{"compound": "Ir4Ge5", "space_group": "P2_1/m", "method": "r2SCAN", "C44 [GPa]": 72.8, "C55 [GPa]": 84.1, "C66 [GPa]": 76.6, "C15 [GPa]": 5.3, "C25 [GPa]": 2.3, "C35 [GPa]": 1.9}
{"compound": "LiYSiO4", "space_group": "Pnma", "method": "r²SCAN shifted to the HSE06 gap", "static index of refraction (electronic only)": 1.70, "high-frequency dielectric constant ε_∞": 2.89, "n at 589 nm": 1.72, "long-wavelength refractive-index anisotropy": 0.024, "birefringence (λ = 589 nm)": 0.026, "Abbe number": 63}